Calculated properties

crystal, symmetry, system, method, remark, result
InGaZnO₄, P2/m, "oxygen self-interstitial, Ga and Zn ordered in rows, charge -1, spin 1/2, about Cs symmetry, nucleus: Ga with 5 O at 1.82 to 2.09 Å, 3.35 Å from the atom with the most spin", HSE06, this charge is never the stable one; the state is in doubt; the isotropic part lacks core polarization, ⁶⁹Ga A-tensor eigenvalue of least magnitude -54.6 MHz; ⁶⁹Ga principal hyperfine coupling constant (second largest in magnitude) -62.3 MHz; ⁶⁹Ga A-tensor eigenvalue of largest magnitude -62.9 MHz
"a-SiO₂ surface, OH coverage 4.1 nm⁻²", -, "etch step (*O)3Si(OH) + HF(g) + HF(g) → (*O)2SiF(OH) + *OH + HF(g) (HF breaking the Si-O back bond, with a second HF as the proton's relay), four-coordinate silicon site, initial bond distances to oxygen 1.59, 1.61, 1.64 and 1.65 Å, 1.45 nm² cell", r2SCAN+rVV10, "not checked against measurements; a better way to the gas may need less; one patch of a glass that a learned potential made; one site of one small amorphous model; the surface is metastable, as it has a lower form", desorption energy of the volatile product 0.35 eV